Computed values

[r2SCANh] Cd2GaNbO6 in P21/c, #14: εs = 36.8
[r2SCAN] LiTa8Mo4N16 in P4/mmm, #123: net magnetic moment μ = 0.00 μ_B/atom
[r2SCAN with the gap of HSE06, with independent particles] Zn2Be3Si5N10 in Pc: largest principal refractive index in the long-wavelength limit = 2.07, single-oscillator energy E0 = 10.8 eV
[r2SCAN+rVV10] Ca2AlVO6 in P21/c, #14: net magnetic moment μ = 0.00 μ_B/atom